| Formula | Space group | Functional | Remark | ΔHf [eV atom⁻¹] |
|---|---|---|---|---|
| AgYS2 | P3m1 | PET-OMat-S (machine-learned potential) | - | -1.4 |
| CaSr3Ba3 | P63/m | PET-OMat-S (machine-learned potential) | - | 0.0 |
| Ba4PBr5 | Immm | optB88-vdW | doubtful: it includes the strain energy of another functional's geometry | -2.4 |
| Mg2Cd2S3Se | Pmmm | r2SCAN+D4 | - | -1.2 |
| sodium hexafluorotitanate | P-31m | RPA@r2SCAN | doubtful: it includes the strain energy of another functional's geometry | -3.3 |
| Pt2HfScSr | I-4m2 | r²SCAN | - | -1.0 |
| ScYC3N6 | Cm | OFR2 | - | -0.8 |
| TaV2N | C2/m | PBEsol | - | -0.8 |
| Sn2Pd3Mg2 | R3m | optPBE-vdW | doubtful: it includes the strain energy of another functional's geometry | -0.6 |
| Y6CoSb2 | P-62m | r²SCAN | - | -0.7 |
| Ir8Ag5Rh | Amm2 | PET-OMat-S (machine-learned potential) | - | 0.2 |
| Rh2Cr | Cmcm | LDA | - | -0.1 |
| SiSO | I212121 | r²SCAN | - | -1.8 |
| CdZn2Co6Si3 | Cmmm | r²SCAN | - | -0.2 |
| Ga4KRb3H4 | Pm | SOGGA | - | -0.2 |
| In8Zn | I4/mmm | PET-OMAD-S (machine-learned potential) | - | 0.0 |